DFT results

Task: estimate the DFT (PBEsol) result for SrMg2CO (space group P3m1).
Answer: theoretical density 3.523 g/cm^3, mean nearest-neighbour distance 2.316 Å, unit-cell parameter a 3.735 Å, c lattice constant 6.409 Å and mean first-shell distance at the Mg site 2.228 Å

Task: estimate the DFT (PBEsol) result for Co3Pd (space group C2/m) (moments aligned ferromagnetically).
Answer: E_f 0.1 eV per atom